Crystal & Space group & System & Functional & Result & expt. \\
\hline
rubidium sodium gadolinium fluoride Rb2NaGdF6 & No. 87 & - & r2SCAN+rVV10 & volume 17 Å³ per atom & - \\
CoMgIO6 & No. 149 & compare: mixture & PBEsol against the same mixture & energy in PBEsol above the mixture of its competing phases -43 meV per atom & - \\
Na5InO4 & P21212 & - & DFT-r2SCAN & calculated least direct gap 2.09 eV & - \\
La9Ni & P-6m2 & - & DFT-PBE & formation energy 0.0 eV per atom & - \\
niobium boride NbB & No. 62 & - & DFT-r2SCAN & formation energy -0.8 eV per atom & - \\
Co6Mn6BP5 & No. 11 & - & DFT-r2SCAN & net magnetic moment 1.1 μB per atom & - \\
wurtzite MgO & P63mc & - & DFT-r2SCAN & density 2.84 g/cm³; cohesive energy 5.13 eV/atom & MgO (Fm-3m): density = 3.58 g/cm³ (Irtran 5); MgO (phase not stated): cohesive energy = 5.2 eV per atom (atomization enthalpy at 298 K, from measured heats, thermochemical cycle) \\
Ti3La2Si2O13 & No. 1 & - & DFT-HSE06 & calculated least direct gap 4.07 eV & - \\